According to hybrid DFT (HSE06), an interstitial O2 molecule in amorphous In-Zn oxide (In:Zn = 1:5) (at a site beside a void where it rests at charge 0 as a triplet O2 molecule, with O bonded to Zn at 2.26 Å, and O bonded to Zn at 2.24 Å, Fermi level at the conduction band minimum, against O2 gas) (remark: a learned potential made the glass; not checked against measurements, and a related check on crystals missed; without dispersion; one site in one model) has an energy of formation for charge state -1 of 0.36 eV and an energy of formation for charge state -2 of 0.11 eV. At the LAK on r2SCAN geometries level, an O atom (bonded to 1 In and 2 Zn; 2.81 Å from the defect) at interstitial H (charge -1; as a hydroxyl; nearest metals Zn at 2.2 Å, In at 2.4 Å, In at 2.6 Å, Zn at 2.7 Å and Zn at 2.8 Å) in amorphous indium gallium zinc oxide with an atomic ratio of In:Ga:Zn = 2:1:3 (remark: such values missed their lab check; a learned potential made the glass; it may ionize in a larger cell; metals trap two of the electrons, and in HSE06 such forms are almost never as stable as charge +1) shows a ¹⁷O C_Q of 3.76 MHz. According to HSE06 ΔSCF, an added Si atom (bonded to 3 N at 1.68 to 1.70 Å; 1.3 Å into the GaN from the interface at the Ga face (0001) of GaN) at a Ga dangling bond (backed by three N) with Si in place of the Ga (charge +2; 1.3 Å into the GaN from the interface at the Ga face (0001) of GaN) in a stack of SiO2 on the polar faces of GaN (remark: atoms' shifts narrowly missed their lab check; one small model of the interface; the frozen core made Si's shifts 12% too large in test molecules; includes this model's interface dipole) has a Si 2p core-level shift with respect to the mean binding energy in the interior of a-SiO2 without the defect of 0.89 eV. According to DFT (r2SCAN), an O atom (bonded to 2 In and 1 Ga at 1.89 to 2.13 Å) in amorphous In-Ga oxide (In:Ga = 1:2) (defect-free, quenched sample 5) (remark: such values missed their lab check; a learned potential made the glass) has a ¹⁷O C_Q of 4.27 MHz and a quadrupolar asymmetry parameter ηQ of 0.12. At the r2SCAN+rVV10//rev-vdW-DF2 level, Al(CH3)I adsorbed on Al/Cu-terminated θ-CuAl2(101) (remark: the same calculation in rev-vdW-DF2 missed its lab check) shows a reaction energy to form it from solid aluminum and gaseous CH4, HI and H2 of -1.53 eV. At the PW6B95-D3(BJ)//ωB97X-D3(BJ) level, the gas-phase ligand exchange SiF4 + BBr3 → SiBrF3 + BBr2F (remark: not checked against measurements) shows a ΔrH(298 K) of -5.9 kJ/mol. According to hybrid DFT (HSE06), the Sn(Si)-S(O) associate in α-quartz SiO2 (charge +1, spin 1/2, about C1 symmetry, nucleus: O with 2 Si at 1.58 to 1.63 Å, 3.01 Å from the atom with the most spin) has a smallest-magnitude principal value of the ¹⁷O hyperfine tensor of 2.82 MHz, a ¹⁷O HFC principal value Aii (second largest in magnitude) of 2.94 MHz, a largest-magnitude principal value of the ¹⁷O hyperfine tensor of -12.5 MHz and a core contribution to the ¹⁷O Fermi contact term of 4.07 MHz. According to DFT-PBEsol, the band of the O-H stretch of weakly hydrogen-bonded OH bonded to Ga (one mode per cell) at the reacting site before the step O-SiH2(NHtBu)* + H2O → O-SiH2(OH)* + tBuNH2 (earlier: SiH2(NHtBu)2 binds at O-H and loses NHtBu as tBuNH2) on a-InGaZnO4 (6.9 OH/nm²) (in-plane cell area of 1.2 nm²) (remark: such values missed their lab check in r2SCAN+rVV10; one small patch, and a learned potential made the glass) has a vibrational frequency in the harmonic approximation of 3683 cm⁻¹. At the DFT (r2SCAN) level, a Zn atom (bonded to 4 O; 2.53 Å from the defect) at interstitial H (charge -1; as a hydroxyl; nearest metals Zn at 2.3 Å, Zn at 2.5 Å, In at 2.8 Å, Zn at 3.3 Å and In at 3.3 Å) in amorphous oxide of In and Zn in the atomic ratio 1:1 (remark: not checked against measurements; a learned potential made the glass; it may ionize in a larger cell; metals trap two of the electrons, and in HSE06 such forms are almost never as stable as charge +1; without the cell's charged background, about 0.2 eV higher per unit of positive charge; with the core hole its sign may differ) shows an initial-state ΔBE(Zn 1s) vs. the Zn mean in the defect-free film of 0.17 eV and a Zn 1s BE shift (initial state only, same atom, defective minus pristine) of 0.60 eV. According to DFT-PBEsol, Al3Sc (Pm-3m) (L12 structure, in compression along [100], other stresses relaxed) (remark: not checked against measurements) has a theoretical compressive strength at the first true-stress peak of 18.2 GPa and a compressive strain (L0 − L)/L0 at the stress peak of 11.5 %. According to rev-vdW-DF2//r2SCAN+rVV10, the etch step (*Ge)(*GeH)GeBr2 + HBr(g) → (*Ge)GeBr3 + *GeH2 (HBr breaking the Ge-Ge chain bond; once the site has reacted with 1 HBr) on Ge(110):H (1 H per top Ge) (simulation cell of 1.36 nm²) (remark: r2SCAN+rVV10 missed its lab check on barriers; other bonds change too) has a forward barrier from the adsorbed state of 0.73 eV, an energy of the transition state with respect to the infinitely separated reactants of 0.48 eV, an Ea (reverse) of 0.86 eV and an Ea,overall (largest value of later-state energy minus earlier-state energy) of 0.73 eV. At the DD-r2SCAN level, the Va(C)-Ti(Si) associate in 4H-SiC (charge-state-specific ground-state geometry) (remark: the spin is unsure; not checked against measurements) shows a minimum principal component of the elastic dipole tensor for q = 0 (positive = expansive) of -8.2 eV, a P2 (q = 0), elastic dipole tensor eigenvalue with P1 ≤ P2 ≤ P3 (positive for expansion) of -2.1 eV and an elastic dipole tensor, max. principal value (q = 0, > 0 for expansion) of 12.8 eV.